With r2SCAN meta-GGA, we obtain for WMg$_3$N$_4$ [No. 31] a calculated band gap of 4.11 eV.
Calculations on Ga$_2$Co$_3$Mn$_3$ [No. 47] with r2SCAN meta-GGA yield a formation energy of -0.21 eV per atom.
Calculations on LiSb$_3$O$_8$ [No. 14] with r2SCAN meta-GGA yield a calculated gap's slope with the logarithm of the volume of -7.40 eV, a gap's slope with pressure of 49.0 meV per GPa and a calculated least direct gap's slope with the logarithm of the volume of -7.40 eV.
Calculations on the (010) surface of GaRhCe [No. 62] with r2SCAN meta-GGA yield a work function of 3.25 eV.
With r2SCAN meta-GGA, we obtain for Ta$_3$Te$_4$ [No. 176] a density of 9.55 g/cm³, an energy above competing phases of 61 meV/atom, a cohesive energy of 5.05 eV/atom and a states at Fermi level of 0.41 per eV per atom.
Calculations on ScZrCN [R3m] with r2SCAN meta-GGA yield a net magnetic moment of 0.00 μB per atom.
With r2SCAN meta-GGA, we obtain for Sr2LaTa3O11 [Imm2] a net magnetic moment of 0.00 μB per atom.
With r2SCAN meta-GGA, we obtain for tetragonal DyIr2Si2 (0 0 1) [No. 139] (terminated at a different atomic plane) a work function of 2.89 eV.
With derived from a search for surface states (r2SCAN), we obtain for Be$_4$CdTe$_5$ [No. 82] (remark: may differ on a face or cut of like energy) a share of the crystal's semilocal gap that the face keeps of 87 %.
With r2SCAN meta-GGA, we obtain for GaPd$_{14}$Mg [No. 123] a shear modulus of 46 GPa and a Young's modulus of 127 GPa.
With DFT (PBEsol), we obtain for Sn$_2$Pt$_3$Sb$_4$ [No. 6] a bulk modulus of 109 GPa.
With r2SCAN meta-GGA, we obtain for AgBiPtS2 [Cmc21] a volume of 22.1 Å³ per atom.
Calculations on C-type Sc$_2$O$_3$ with HSE06 hybrid DFT yield a calculated band gap of 5.70 eV. In the lab, Sc2O3 (Ia-3) shows a band gap of 6.0 eV (approximate).
With r2SCAN meta-GGA, we obtain for TiFe14Ga [Cmmm] a calculated band gap of 0.00 eV.
With the study of doping limits (r2SCAN+rVV10, against HSE06's band edges), we obtain for AlNaTe$_2$ [No. 140] a n-type doping limit below the conduction-band bottom of 0.61 eV, a p-type doping limit above the valence-band top of -0.32 eV and a lower doping limit of -0.32 eV.
With DFT (PBEsol), we obtain for the (101) surface of cherepanovite (RhAs) a surface energy of 1.04 J/m².